First-principles data

Within r2SCAN+rVV10//rev-vdW-DF2, the reaction Ru(Me-amd)2(CO)2* → Ru(CH3NC(CH3)NCH2)(Me-amd)(CO)2* + H* on Ru(0001) precovered with 5.0 CH3 per nm² (1.59 nm² cell, Me-amd: N,N'-dimethylacetamidinate) (remark: the same calculation in rev-vdW-DF2 missed its lab check on clean surfaces' barriers; any barrier to entering the layer is left out) is found to have a transition-state energy relative to the gas-phase reactant of -2.02 eV.
the reaction Mo(CH2CHCH2)Cp(CO)2* → Mo(cyclo[CCHCHCHCH])(CH2CHCH2)(CO)2* + H* on Mo(321) was studied in RPBE//rev-vdW-DF2, where its transition-state energy relative to the gas-phase reactant equals -1.36 eV.